First-principles data

| Compound | Space group | System | Method | Computed min. direct gap [eV] |
|---|---|---|---|---|
| PbNb2O6 | Pmma | on the lattice of BaNb2O6 | PBEsol | 2.338 |